Simulation summary

At the PBE+D3(BJ) level, TaMoS4 in P-6m2 (-0.5% biaxial strain in the (0001) plane) shows a strain normal to the (0001) plane of 0.123 %.
At the GGA-PBE level, In2AlGaO6 in R3 ((0001) biaxial strain, ε = -1%) shows a strain normal to the (0001) plane of 0.757 %.
At the r²SCAN level, NbZr2O6 in P-3m1 ((0001) biaxial strain, ε = +3.6%) shows a strain normal to the (0001) plane of -4.403 %.
According to GGA-PBE, Sn2Si6C7Ge in P3m1 (+2.4% biaxial strain in the (0001) plane) has a strain normal to the (0001) plane of -1.006 %.
According to PBE+D3(BJ), CdI2-type magnesium iodide ((0001) biaxial strain, ε = -1.2%) has a strain normal to the (0001) plane of 0.650 %.
At the GGA-PBE level, InGaZnO4 in R3m (-2% biaxial strain in the (0001) plane) shows a strain normal to the (0001) plane of 1.851 %.
At the GGA-PBEsol level, Mg2CdHg3O6 in R3 ((0001) biaxial strain, ε = +1%) shows a strain normal to the (0001) plane of -1.022 %.
At the r2SCAN+D3(BJ) level, SnReS2Se2 in P3m1 ((0001) biaxial strain, ε = -3%) shows a strain normal to the (0001) plane of 1.955 %.
According to PBE+D3(BJ), 1T-hafnium disulfide ((0001) biaxial strain, ε = +1.6%) has a strain normal to the (0001) plane of -0.636 %.
According to PBE+D3(BJ), NbSbBr in P3m1 (-1% biaxial strain in the (0001) plane) has a strain normal to the (0001) plane of 0.508 %.
At the GGA-PBE level, 4H-ZnS in P63mc (+1.2% biaxial strain in the (0001) plane) shows a strain normal to the (0001) plane of -0.695 %.
At the GGA-PBE level, Ga2BAs3 in P3m1 ((0001) biaxial strain, ε = +2%) shows a strain normal to the (0001) plane of -0.796 %.